compound  case  functional  remark  result
breakdown of CH3CO already adsorbed on iridium (111) into CH3* and CO*  -  harmonic transition-state theory on rev-vdW-DF2  this method missed its lab check on barriers  log10 of the forward rate constant in s⁻¹ (200 °C) -0.3; log10 of the forward rate constant in s⁻¹ (300 °C) 2.0; log10 of the forward rate constant in s⁻¹ (400 °C) 3.7; log10 of the backward rate constant in s⁻¹ (300 °C, per site at unit coverages) -3.9
isolated neutral As–Br atom pair  lowest electronic state found, relative to the separate atoms  scalar-relativistic LDA  not checked against measurements  interaction energy (0.6 Å apart) 1043.6 eV; interaction energy (0.7 Å apart) 577.1 eV; interaction energy (0.8 Å apart) 335.3 eV; interaction energy (0.9 Å apart) 206.1 eV; interaction energy (1 Å apart) 131.8 eV; interaction energy (1.1 Å apart) 85.73 eV